When CH3O adsorbed on Al/Cu-terminated η2-CuAl(001) (axes b < c < a) is calculated with optB88-vdW//rev-vdW-DF2 (remark: the same calculation in rev-vdW-DF2 missed its lab check), the formation energy relative to CH4(g), H2O(g) and H2(g) is -0.58 eV.

We ran r2SCAN on interstitial H near the HfSiO4/Si(001) interface (0.6 Å into the Si from interface 1, the upper (001) face of Si against HfSiO4, bonded to 1 O at charge +1, bonded to 2 Hf at charge -1, Fermi level at the VBM of Si, against H2 molecules) (remark: one site in one model; its depth differs with its charge; not checked against measurements) and found that its defect formation energy E_f for q = +1 is -0.08 eV and its defect formation energy E_f for q = -1 is 1.61 eV.

We ran optB88-vdW//rev-vdW-DF2 on SiH3SiH2SiH2 adsorbed on Co/Si-terminated CoSi(100) precovered with 3.2 Me-amd per nm² (1.56 nm² cell, Me-amd: N,N'-dimethylacetamidinate) (remark: the same calculation in rev-vdW-DF2 missed its lab check on clean surfaces; the layer has a lower arrangement that the search missed) and found that its formation energy w.r.t. SiH4(g) + H2(g) is -0.67 eV.

When AlHI adsorbed on the ZrAl3(110) surface, D0₂₃ structure, Al-terminated is calculated with optB88-vdW//rev-vdW-DF2 (remark: the same calculation in rev-vdW-DF2 missed its lab check), the formation energy with respect to solid Al and gas-phase HI is -2.01 eV.